Task: estimate the r²SCAN+rVV10 result for Bi2Ca2Zn in Ibam.
Answer: theoretical energy band gap 0.0 eV

Q: What does r²SCAN give for CaTaRh in P4/nmm?
A: The absolute value of the nuclear quadrupole coupling constant of tantalum is 1447 MHz, the highest-frequency Ta NQR line is 310 MHz, the electric field gradient (EFG) V_zz at rhodium nuclei is -10.0 ×10²¹ V/m² and the EFG asymmetry parameter η at the Rh site is 0.00.

Task: estimate the r²SCAN result for Ge2Pt5 in C2/c.
Answer: reflectance at a wavelength of 450 nm 52 %, reflectance at a wavelength of 550 nm 57 %, reflectance at a wavelength of 633 nm 59 % and reflectance at a wavelength of 650 nm 59 %

Task: estimate the r²SCAN result for OSZr6 in R-3.
Answer: bulk elastic modulus 122 GPa

Q: What does r²SCAN give for B8Ga2Y5 in P4/mbm?
A: The imaginary part of the interband dielectric function at 3 eV is 8.9 and the imaginary part of the interband dielectric function at 5 eV is 8.1.

Task: estimate the r²SCAN result for B5GdMgO10 in P21/c.
Answer: theoretical direct gap E_g^dir 4.76 eV

Q: What does r²SCAN+U+rVV10 give for Cl5I2K3Mn2 in I4/mmm?
A: The magnitude of m_s(Mn) with SOC is 4.45 μ_B.

Q: What does r²SCAN give for MnPd6Pt in Fm-3m?
A: The net spin moment is 0.8 μB/atom.

Q: What does r²SCAN give for CaMg4S5 in C2/m?
A: The mean atoms-in-molecules (AIM) basin volume for Ca is 12.3 Å³, the mean atoms-in-molecules (AIM) basin volume for Mg is 5.8 Å³ and the mean atoms-in-molecules (AIM) basin volume for S is 30.3 Å³.

Task: estimate the r²SCAN result for La2RhGa8 in P4/mmm.
Answer: ρλ figure of merit along the worst transport axis 38.3 ×10⁻¹⁶ Ω m²

Q: What does r²SCAN+rVV10 shifted to the HSE06 gap give for Br5Cs2PbRb in Immm?
A: The refractive index n (λ → ∞) is 1.80, the electronic part of the relative permittivity (ε_el) is 3.24, the real part of the complex refractive index at 589 nm is 1.87, the Δn (long-wavelength limit) is 0.085, the birefringence (λ = 589 nm) is 0.133 and the ν_d is 14.

Q: What does r²SCAN+rVV10 give for InSe2Y in R-3m?
A: The V/N is 28 A^3/atom.

Task: estimate the r²SCAN result for Ti3Rh2IrGa3 in P-62m.
Answer: number of electrons in occupied 4s states per Ga atom 1.1, occupied Ga 4s band center relative to the Fermi level -7.30 eV, number of electrons in occupied 4p states per Ga atom 2.4 and occupied Ga 4p band center relative to the Fermi level -3.43 eV

Task: estimate the HSE result for Tl2HgPuSe4 in P2/m (remark: HSE06 closes the semilocal gap, though in our runs on magnetic salts it nearly always widened so narrow a gap, so its electrons may have settled in another state).
Answer: theoretical energy band gap 0.0 eV

Task: estimate the r²SCAN+rVV10 result for CeAcUS6 in P-31c.
Answer: energy separation between the spin-up and spin-down valence band maxima 0.50 eV and energy separation between the spin-up and spin-down conduction band minima 0.01 eV

Q: What does r²SCAN+U+rVV10 give for Cl9K3Ti2 in Cmc21?
A: The m_e* along a is 2.2 m_e.